First-principles data

Task: estimate the r2SCAN meta-GGA result for the recoil ejection of HfF from the surface of fluorinated monoclinic HfO2(001), with 7.6 bridging F per nm², then modified (added HF: 0.9 per nm²) (kick along the outward normal to the group HfF as a whole, which has 4 Hf-O and 2 Hf-F bonds to the surface and whose Hf lies 1.74 Å below the highest atom, 1.06 nm² cell at 0 K).
Answer: average Bader charge on the bonded O neighbours prior to recoil -1.33 e